First-principles data

DFT (r2SCAN) gives Ni at the Pd position in PtPdCu$_{6}$ in P4/mmm, #123 (1/4 substitution) a substitution energy E$_{sub}$ of 0.66 eV.

PET-OMAD-S+D3(BJ) (machine-learned potential) predicts that Cu at the Zn position in chalcopyrite ZnSnP$_{2}$ (1/8 substitution) has a substitution energy E$_{sub}$ of 0.67 eV.

PET-OMAD-S (machine-learned potential) predicts that Na substituting for La in LaCuO3 in R-3c (1 in 8) has a substitution energy E$_{sub}$ of 4.63 eV.

HSE06+D3(BJ) gives Ga at the Sn position in TaSn$_{2}$S$_{4}$Se$_{2}$ in P$\bar{3}$m1, #164 (1/8 substitution) (remark: doubtful: it includes the strain energy of another functional's geometry) a substitution energy E$_{sub}$ of 0.24 eV.

r²SCAN+SOC predicts that Zr at the Nb position in TaNbN in P$\bar{3}$m1, #164 (1/8 substitution) has a substitution energy E$_{sub}$ of -0.66 eV.

DFT (r2SCAN) gives Co at the Fe position in FeB in Cmcm, #63 (1/12 substitution) a substitution energy E$_{sub}$ of 0.16 eV.

r²SCAN+D3(BJ) predicts that As at the Sn position (site 2 of 3) in Pd$_{5}$Sn$_{7}$ in I4mm, #107 (1/21 substitution) (remark: doubtful: it includes the strain energy of another functional's geometry) has a substitution energy E$_{sub}$ of 0.47 eV.

DFT-LDA predicts that Co at the Ir position (8-fold site) in Ir$_{2}$PtNiAl$_{4}$ in P4mm, #99 (1/8 substitution) (remark: doubtful: it includes the strain energy of another functional's geometry) has a substitution energy E$_{sub}$ of 0.63 eV.

MACE-MPA-0 (machine-learned potential) predicts that Si at the S position in famatinite Cu$_{3}$SbS$_{4}$ (1/16 substitution) has a substitution energy E$_{sub}$ of 1.12 eV.

MACE-MPA-0 (machine-learned potential) gives S substituting for Cl in a sheet of TlOCl (1 in 8) a substitution energy E$_{sub}$ of 1.97 eV.

hybrid DFT (HSE06) predicts that Sr at the Ba position in Ba$_{4}$Sb$_{3}$ in I$\bar{4}$3d, #220 (1/16 substitution) (remark: doubtful: it includes the strain energy of another functional's geometry) has a substitution energy E$_{sub}$ of 0.17 eV.

BEEF-vdW predicts that Sc at the Mg position in hexagonal MgB$_{2}$ (1/24 substitution) has a substitution energy E$_{sub}$ of -2.05 eV.